With r2SCAN+D4, we obtain for SbOCl$_7$ (space group Cm) a magnetic moment of 0.00 μB per atom.

Calculations on LiMnP (space group Fddd) with r2SCAN+rVV10 yield a magnetic moment of 0.00 μB per atom.

With DFT-r2SCAN, we obtain for Ti$_2$TaMnOs$_4$ (space group I4/mmm) a magnetic moment of 0.47 μB per atom.

With DFT-r2SCAN, we obtain for CdAl2SeS3 (space group P21) a magnetic moment of 0.00 μB per atom.

With DFT-r2SCAN, we obtain for Sr$_2$InTaO$_6$ (space group R32) a magnetic moment of 0.00 μB per atom.

Calculations on MnI2·2H2O (space group C2/m) with r2SCAN+U+rVV10 yield a magnetic moment of 0.00 μB per atom.

With DFT-r2SCAN, we obtain for Co$_2$As (space group Amm2) a magnetic moment of 0.00 μB per atom.

Calculations on NaBO$_2$ (space group P2$_1$/c) with DFT-PBEsol yield a magnetic moment of 0.00 μB per atom.